wurtzite ZnO [P6$_{3}$mc, hexagonal], C replacing O, q = +4, off-site relaxation to a geometry resembling C_i + neighboring vacancy | r2SCAN (remark: rough, as an atom is too loosely held to be harmonic) | on-site force constant of C (softest direction) 1.8 eV/Å² | on-site force constant of C (intermediate direction) 4.0 eV/Å² | on-site force constant of C (stiffest direction) 102 eV/Å²